r²SCAN on HSE06 geometries gives Ca_Ga–Mn_Ga in wurtzite GaN (charge +1, spin 1, about Cs symmetry, nucleus: Mn with 4 N at 1.73 to 1.83 Å, part of the defect and with the most spin) a N↑ − N↓ in the atom's Voronoi cell of 1.910 electrons.
HSE06 on r²SCAN geometries predicts that a Zn atom (with a share of the trapped electrons; neighbours O at 1.94, 2.02 and 2.04 Å; nearest metal Zn at 2.69 Å; 1.44 Å from the defect) at an O vacancy with one H 3.0 Å away (charge -1; as H on metal; the missing O was bonded to 1 In and 3 Zn; the metals nearest to the vacant site are Zn at 1.4 Å, Zn at 1.5 Å, In at 2.1 Å, Zn at 2.5 Å and Zn at 3.2 Å) in amorphous In-Zn-O with In:Zn = 1:3 (remark: such values missed their lab check; a learned potential made the glass; it may ionize in a larger cell; metals trap two of the electrons, and in HSE06 such forms are almost never as stable as charge +1) has a zinc-67 quadrupolar coupling C_Q of -12.1 MHz and a ηQ of 0.09.
r²SCAN+rVV10 predicts that an O atom (bonded to C, and to Pt of the surface) of intact adsorbed HCOOH on clean Pt(111) (adsorbed at an areal density of 0.94/nm²) has an oxygen–carbon bond length of 1.23 Å, an O(adsorbate)-Pt(surface) bond distance of 2.18 Å and a z − z(top heavy atom of the adsorbate-free surface) of 2.2 Å.
r²SCAN-D4/SMD//B3LYP-D4 with no outer waters and a literature proton hydration energy predicts that the reaction [Bi(C6H4O2)(H2O)3]⁺(aq) ⇌ [Bi(C6H4O2)(OH)(H2O)2](aq) + H⁺(aq) (ligand, in any protonation state: catecholate) (remark: the same calculation in ωB97M-V/SMD missed its lab check; the method's mean absolute error on like measurements is 4.0 log units) has a dissociation constant (pKa, 25 °C) of 2.2.
DD-PBE0 on HSE06 geometries gives Be_Si–P_Si in 4H-SiC [P63mc] (4H polytype, charge 0, spin 1/2, on the hexagonal site of Si and the quasi-cubic site of Si, about C1 symmetry, nucleus: C with 4 Si at 1.89 to 1.90 Å, 2.96 Å from the atom with the most spin) an isotropic HFCC for ¹³C of 10.7 MHz, a dipolar part of the ¹³C hyperfine interaction, (A∥ − A_iso)/2 of 7.14 MHz and a N↑ − N↓ in the atom's Voronoi cell of 0.063 electrons.
r²SCAN on r²SCAN+rVV10 geometries predicts that a surface O atom (bonded to 3 Al, and to C of the adsorbate; level with the adsorbate-free surface's top heavy atom) beside intact adsorbed C2H2 on bare α-Al2O3(0001) (coverage 0.73 per nm²) has a Bader charge on O in the ground state of -1.44 e and a Bader charge of O with the core hole (hole charge included) of -0.85 e.
HSE06 predicts that Nb_Zr–Sr_Zr in m-ZrO2 (charge 0, spin 1/2, about C1 symmetry, nucleus: Sr with 7 O at 2.34 to 2.47 Å, part of the defect, 2.38 Å from the atom with the most spin) (remark: this charge is never the stable one) has a N↑ − N↓ in the atom's Voronoi cell of 0.017 electrons, a spin-up minus spin-down s occupation in the atom's PAW sphere of 0.007 electrons, a p-projected spin magnetization within the atom's PAW sphere of 0.009 electrons, a d-orbital spin population in the atom's PAW sphere of 0.009 electrons and an atomic f spin population ρf (PAW sphere) of 0.002 electrons.
HSE06 predicts that Ge DB with Ge_2O backbonding near the HfO2/Ge(001) interface (0.4 Å into the Ge from interface 2, the lower (001) face of Ge against HfO2, total charge -1, reaction: Ge-H + H in a bond of the channel → bare Ge + H2) (remark: one path at one site in one model; the bonds that change differ from those named; may include a change elsewhere in the stack; the reactants have a lower arrangement; not checked against measurements) has an energy of the initial state relative to the neutral dangling bond alone, H2 in the gas and an electron at the conduction edge of Ge of 0.42 eV.
transition-state theory on HSE06-D3(BJ)//r²SCAN+rVV10 with a CCSD(T) cluster correction gives the reaction Si-H* + AlH3(NMe3) → Si-AlH2(NMe3)* + H2 (ligand exchange on a hydrogen-ended surface) on Si(100)-(2×1), with one H on each dimer atom (1.18 nm² cell) (remark: not checked against measurements) a log10 of the rate constant (s⁻¹) for reaction from the adsorbed state at 100 °C of -7.3, a log10 of the rate constant (s⁻¹) for reaction from the adsorbed state at 200 °C of -3.0, a log10 of the rate constant (s⁻¹) for reaction from the adsorbed state at 300 °C of -0.2 and a log10 of the rate constant (s⁻¹) for reaction from the adsorbed state at 400 °C of 1.7.
r²SCAN+rVV10 gives the band of the antisymmetric C-H stretch of CH3 bonded to N (mixed with the symmetric C-H stretch of CH3 bonded to C; 2 modes per cell) at the reacting site before the step O-Hf(NEtMe)(OH)2* + H2O → O-Hf(OH)3* + HNEtMe (earlier: Hf(NEtMe)4 binds at O-H and loses NEtMe as HNEtMe, then H2O replaces the grafted group's NEtMe with OH, releasing HNEtMe (twice)) on α-cristobalite SiO2(101) slab bearing 4.9 single silanols (≡Si-OH) per square nanometer of surface (cell area 1.6 nm²) (remark: such values missed their lab check in r2SCAN+rVV10) a ν̃_harm of the band's lowest-wavenumber component of 3013 1/cm, a ν̃_harm of the band's highest-wavenumber component of 3037 1/cm, a ν̃_harm (E ⊥ surface) of 3025 1/cm and a harmonic wavenumber for an electric field parallel to the surface of 3037 1/cm.
r²SCAN with semicore states gives a Zn atom (bonded to 4 O at 1.95 to 2.07 Å) in a-InGaZnO (In:Ga:Zn = 4:1:1) (defect-free, melt-quenched sample 5) (remark: such values missed their lab check; a learned potential made the glass) a zinc-67 quadrupolar coupling C_Q of 27.5 MHz.
HSE06 gives interstitial O near the interface of amorphous ZrO2 on amorphous SiO2 (0.8 Å into the amorphous ZrO2 from interface 1, bonded to 2 O at charge +2, bonded to 3 Zr at charge -2) (remark: one site in one model; a metastable level; the defect moves or rebonds away from this site; its depth differs with its charge; this method missed its lab check; includes rebonding) a vertical defect level above the valence band edge of amorphous ZrO2, charge state +1 to 0 of 2.73 eV, an E_rel (q: +1 → 0, after the vertical transition) of 1.65 eV and a mass-weighted structural difference between the equilibrium geometries in charge states +1 and 0 of 13.8 amu^½ Å.
LDA on r²SCAN+rVV10 geometries gives a freestanding rutile-type TiO2 (P42/mnm) nanosheet with (110) faces and a thickness of 6 cation layers (unpassivated slab, 2×1 in-plane supercell, 1 Ce in place of Ti per 38 Å², dopants in the second cation plane) (remark: not checked against measurements) a solution energy (taking up fluorite CeO2 and giving off rutile TiO2) of 1.841 eV per Ce and a doping-induced change in the vacuum level difference (dopant-side surface minus opposite surface) of 0.38 eV.
HSE06 on r²SCAN+rVV10 geometries gives Y-doped polar orthorhombic HfO2 (Pca2₁) with Y on 6.25% of cation sites and charge-compensating vacancies on 1.56% of O sites (film orientation (111), biaxial strain -1%, one Hf30Y2O63 SQS, switching path: uniform, via tetragonal) a calculated band gap (at the transition state) of 5.42 eV.
r²SCAN predicts that a Ga atom (neighbours O at 1.91, 1.92, 1.92, 1.94 and 2.07 Å; nearest metal Ga at 2.78 Å) in amorphous Ga-Zn-O with Ga:Zn = 5:1 (defect-free, melt-quenched sample 6) (remark: not checked against measurements; a learned potential made the glass) has an initial-state chemical shift of the Ga 1s binding energy from its mean in the defect-free film of -0.05 eV.
r²SCAN+rVV10 predicts that the reaction Sn(C2H5)2* + F* + Zn(C2H5)2(g) → Sn(C2H5)3* + ZnF(C2H5)(g) at a top Sn atom (originally bonded to 5 O and 1 F) on fluorinated rutile SnO2(110) (9.3 F/nm²) (1.29 nm² surface cell) (remark: not checked against measurements; a state may be metastable; sensitive to the slab's thickness) has a ΔE_rxn for the ligand-uptake step of 0.47 eV.